{"compound": "intermetallic BaCu3Ga", "space_group": "Imma, no. 74", "method": "r2SCAN meta-GGA", "ρ × λ (worst axis) [×10⁻¹⁶ Ω m²]": 24.9}